{"compound": "(110)-oriented ordered Sr0.8Ca0.2Te surface", "space_group": "I4/mmm, #139", "system": "9.8 Å thick", "method": "LDA", "theoretical direct band gap [eV]": 2.109}
{"compound": "Ga2Si2O7", "space_group": "P2_1/c, #14", "method": "HSEsol", "theoretical direct band gap [eV]": 5.738}